r2SCAN+U+rVV10 run on Ag2MnCl6 in No. 148 finished: formation energy = -0.83 eV/atom
r2SCAN meta-GGA run on Zr0.75Ti0.25Si2 in No. 63, random-alloy phase finished: formation energy = -0.61 eV/atom
r2SCAN meta-GGA run on CaRuO4 in Pbcn finished: formation energy = -1.82 eV/atom
r2SCAN meta-GGA run on Sc0.267Ru0.733Al in No. 221, random-alloy phase finished: formation energy = -0.64 eV/atom